First-principles data

| crystal | symmetry | system | functional | remark | result |
|---|---|---|---|---|---|
| amorphous phase of La2Hf2O7 | - | reaction La-O + HF → La-F + H-O of one molecule with one La-O bond, lowest found in a search over such bonds | r2SCAN+rVV10 | this method missed its lab check on reaction energies; a learned potential made the glass; the search is unsure in glasses with a metal | energy change on reaction, starting from the free gas and the gas-free glass (negative when favoured) -2.29 eV |
| zincblende CdTe | - | H interstitial defect, net spin 1 μB at charge 0 and 0 μB at charge -1 | hybrid DFT (HSE06) | one charge is never the lowest (negative U); from an extrapolated curve; such values missed their lab check | E(q = -1, Req of q = 0) − E(q = -1, Req of q = -1) 1.53 eV |
| Ta4N5 | I4/m | interstitial B, most stable site, B next to 3 N, B taken from B2H6 with release of H2 | DFT (r2SCAN) | not checked against measurements | solution energy without ZPE correction 3.05 eV; zero-point-corrected energy of solution ΔE_sol 2.76 eV |
| tetragonal SrTiO3 | I4/mcm, no. 140 | Ru incorporated on the Ti sublattice, charge +1, spin 3/2, about C1 symmetry | r2SCAN on HSE06 geometries | some of the distortion may be the host's own | sum of O atomic spin populations 1.03 electrons; sum of Ru atomic spin populations 1.91 electrons; sum of Sr atomic spin populations 0.02 electrons; sum of Ti atomic spin populations 0.04 electrons |
| bilayer of GaSe-type GaInSe2 (Se-In-Ga-Se from the bottom) on GaSe-type GaInSe2 (Se-Ga-In-Se from the bottom) in AbbA BaaB stacking | - | sites lettered from the bottom, anions in capitals | rev-vdW-DF2 | not checked against measurements | energy of the valence band top measured from the vacuum level above -5.694 eV; CB edge position vs. top vacuum level -4.722 eV |
| β-Ga2O3 | - | Zn incorporated on the Ga sublattice adjacent to an O monovacancy, charge 0, spin 1/2, on the O site with 3 Ga at a mean 1.91 Å and the Ga site with 6 O at a mean 2.00 Å, about C1 symmetry, nucleus: Ga with 3 O at 1.84 to 1.88 Å, with the most spin | hybrid DFT (HSE06) | this charge is never the stable one; the isotropic part lacks core polarization | smallest-magnitude principal value of the ⁶⁹Ga hyperfine tensor 2383 MHz; ⁶⁹Ga principal hyperfine coupling constant (second largest in magnitude) 2384 MHz; largest-magnitude principal value of the ⁶⁹Ga hyperfine tensor 2618 MHz |
| hydroxylated (0001) surface of α-Al2O3 with a bridging OH density of 15.3 nm⁻² | - | reaction O-H* + (O)2Al(OiPr)* → (O)3Al* + iPrOH (later ligand exchange; following O-H* + AlMe2(OiPr) → O-AlMe(OiPr)* + CH4 and then O-H* + O-AlMe(OiPr)* → (O)2Al(OiPr)* + CH4; the grafted Al is bonded to two O and one OH of the surface), 1.37 nm² cell | transition-state theory on r2SCAN+rVV10 | this method missed its lab check on barriers; the products lie above the transition state | log10[k(100 °C)/s⁻¹] 4.4; log10[k(200 °C)/s⁻¹] 6.2; log10[k(300 °C)/s⁻¹] 7.3; log10[k(400 °C)/s⁻¹] 8.2 |
| the reaction H2O2* → 2 OH* on Rh(111) precovered with 1.3 hfac per nm² | - | 1.57 nm² cell, hfac: hexafluoroacetylacetonate | r2SCAN+rVV10//rev-vdW-DF2 | not checked against measurements; an adsorbed state may be short-lived; the slab's lower magnetic state isn't used | reaction energy for separately adsorbed reactants and products -3.05 eV |
| InAs:Cl (F-43m, [Cl] = 1.1×10²¹ cm⁻³, 6.25% of the As sublattice) | - | periodic array of neutral dopants, at the undoped r2SCAN+rVV10 lattice, site symmetry mm2, no spin-orbit coupling | HSE06 on r2SCAN geometries | not checked against measurements; the host is distorted throughout the cell; one dopant per cell can't show mixed charge states | number of free charge carriers in the host bands per impurity atom 0.00 |
| amorphous In-Ga-Zn oxide (In:Ga:Zn = 3:2:1) | - | Zn atom (bonded to 4 O; to 5 O without the defect; 2.83 Å from the defect) at interstitial H (charge +1; as a hydroxyl; nearest metals Ga at 2.4 Å, Zn at 2.4 Å, Zn at 2.6 Å, In at 2.6 Å and In at 2.7 Å) | DFT (r2SCAN) | such values missed their lab check; a learned potential made the glass | ⁶⁷Zn quadrupole coupling C_Q (eQV_zz/h) 20.9 MHz; EFG asymmetry parameter η 0.38 |
| w-Al0.67Sc0.33N with 8.33% As on the anion sublattice | - | stress-free, one quasi-random Al32Sc16N44As4 cell | r2SCAN+rVV10 | - | effective coordination number (ECN) of As 4.5; average bond distance of As to its bonded neighbors 2.452 Å |
| amorphous indium gallium zinc oxide with an atomic ratio of In:Ga:Zn = 1:3:6 | - | Ga atom (bonded to 4 O; 3.57 Å from the defect) at an O vacancy holding one H (charge +1; as H on metal; the missing O was bonded to 1 Ga and 3 Zn; nearest metals Zn at 1.8 Å, Zn at 1.8 Å, Zn at 2.7 Å, Zn at 2.9 Å and Ga at 2.9 Å) | LAK on r2SCAN geometries | such values missed their lab check; a learned potential made the glass; includes a lasting rearrangement of the glass; the sign means little, as η is near 1 | ⁷¹Ga QCC (C_Q) 20.2 MHz |
| GaN in the NaCl (B1) structure containing 8.33% iron on the metal sites | - | stress-free, one quasi-random Ga44Fe4N48 cell | DFT (PBEsol) | not checked against measurements; an electronic state is unsure | lattice parameter a 4.220 Å |
| monolayer of WS2 | - | one impact of a neutral 25 eV Ar atom, incident along the normal, aimed at a point 0.1 Å from the middle of the widest gap between the top atoms, on a line that passes 1.73 Å from S at the top and 1.87 Å from S at the top, slab at 0 K | r2SCAN molecular dynamics | not checked against measurements; one trajectory, not a mean | final kinetic energy of the scattered Ar atom 11.64 eV; final-to-initial energy ratio of scattered Ar 46.5 %; Ar reflection angle (from the surface normal) 2 °; scattering angle of reflected Ar relative to the incident direction 178 ° |
| In2O3 (amorphous) | - | In atom (bonded to 6 O at 2.11 to 2.28 Å), defect-free, quenched sample 5 | LAK on r2SCAN geometries | such values missed their lab check, which had only other elements; a learned potential made the glass | ¹¹⁵In quadrupolar coupling constant C_Q -170 MHz |
| low-cristobalite SiO2(101) with 4.9 single silanol groups per square nanometre | - | reaction O-Ta(NMe2)4* + O3 → O-Ta(NMe2)3(NMeCH2-OOOH)* (oxidant's insertion; following O-H* + Ta(NMe2)5 → O-Ta(NMe2)4* + HNMe2; the grafted Ta is bonded to one O of the surface), 1.63 nm² cell | HSE06-D3(BJ)//r2SCAN+rVV10 | not checked against measurements | energy of reaction, from isolated reactants to product -2.29 eV |
| reaction AlH3(N(CH3)3)* → AlH2(N(CH3)3)* + H* on Al/Ir-terminated IrAl(110) precovered with 3.9 Al per nm² | - | 1.02 nm² cell | harmonic transition-state theory on r2SCAN+rVV10//rev-vdW-DF2 | the same calculation in rev-vdW-DF2 missed its lab check on clean surfaces' barriers; the surface itself rearranges; the barrier may be far too high, as the path may not begin at the reactant's lowest pose; the saddle has no imaginary mode on a rigid slab; an earlier saddle may be higher; may be too fast, as any rise to the separated fragments isn't counted | 200 °C forward rate constant, log10(k/s⁻¹) 11.1; 300 °C forward rate constant, log10(k/s⁻¹) 11.6; 400 °C forward rate constant, log10(k/s⁻¹) 12.0 |
| InGaZnO4 | - | primary O recoil, layered, Ga/Zn-ordered structure, axes b < a < c, bonded to 3 In and 1 Zn, 182-atom cell at 0 K, kicked along [0.04 1 0.49], 31° from pointing at a bonded neighbour, on a line that passes 1.1 Å from the O atom 2.6 Å ahead | r2SCAN molecular dynamics | this method missed its lab check in oxides; may be off, as a trajectory didn't conserve energy well | Ed (any lasting lattice damage) 19.7 eV; TDE for Frenkel pair production (PKA or any other atom) 19.7 eV |
| (2×2)-O_hcp/Ru(0001) at θ_O = 0.25 | - | surface Ru atom (bonded to 9 Ru, and to C of the adsorbate; 1.2 Å below the adsorbate-free surface's top heavy atom) beside the adsorbed product of the step InMe3 → InMe2* + Me*, coverage 0.99 per nm² | r2SCAN+rVV10 | the product may have lower forms | shortest Ru–Ru bond length 2.59 Å; length of the longest ruthenium–ruthenium bond 2.72 Å; d(Ru–C_ads) 2.15 Å |
| third transition state in the aqueous cleavage of the Si-O bond of Si(OH)3-OC2H5 (a cluster model of deposited SiO2) by HF | - | 3 further explicit waters, etchant at 1 mol/L, associative path; at this point: Si-O breaks | B3LYP-D4/C-PCM | - | Si–O distance to the leaving group 2.228 Å; magnitude of the imaginary frequency ν‡ 117 cm-1 |
| w-AlN | - | Ge incorporated on the Al sublattice adjacent to a N monovacancy, charge -1, spin 1/2, about Cs symmetry, nucleus: N with 4 Al at 1.89 to 1.98 Å, 1.98 Å from the atom with the most spin, mean of 2 alike | r2SCAN on HSE06 geometries | this charge is never the stable one | CQ(¹⁴N) 0.46 MHz; spin density integrated over the atom's Voronoi cell 0.036 electrons |
| a-Ga-Zn-O (cation ratio Ga:Zn = 1:5) | - | 12 O atoms (those within 4 Å of the defect) at an O vacancy (charge 0; the missing O was bonded to 1 Ga and 3 Zn; nearest metals Zn at 1.5 Å, Zn at 1.6 Å, Zn at 1.6 Å, Ga at 2.6 Å and Zn at 3.2 Å) | DFT (r2SCAN) | not checked against measurements; a learned potential made the glass | mean initial-state chemical shift in O 1s binding energy with respect to the same sites in the defect-free host -0.13 eV |
| Al2O3 on GaN(0001) | - | Ga atom (bonded to 1 O at 1.89 Å and 3 N at 1.94 to 1.96 Å; 2.6 Å from the defect's centre; 0.9 Å into the GaN from the interface at the Ga face (0001) of GaN) at interstitial H (charge -1; 2.7 Å into the GaN from the interface at the Ga face (0001) of GaN) in a stack | hybrid DFT (HSE06) | one small model of the interface; the glass has partly ordered | Ga IAO charge (ground state) 0.94 e |
| a-Ga-Zn-O (cation ratio Ga:Zn = 5:1) | - | O atom (bonded to 2 Ga and 1 Zn at 1.86 to 1.93 Å), defect-free, quenched sample 7 | LAK on r2SCAN geometries | such values missed their lab check; a learned potential made the glass | electric quadrupole coupling constant C_Q of the O-17 nucleus 5.08 MHz |